Simulation summary

crystal	case	theory	remark	¹⁷O quadrupole coupling C_Q (eQV_zz/h) [MHz]	quadrupolar asymmetry parameter η_Q
a-InGaZnO4 (low density, 5.53 g/cc)	O atom (bonded to 2 Ga and 1 Zn; to 1 In, 2 Ga and 1 Zn without the defect; 2.00 Å from the defect) at interstitial H (charge +1; as a hydroxyl; nearest metals In at 2.6 Å, In at 2.6 Å, In at 2.7 Å, Ga at 2.8 Å and Ga at 2.8 Å)	r2SCAN	such values missed their lab check; a learned potential made the glass; includes a lasting rearrangement of the glass	4.04	0.82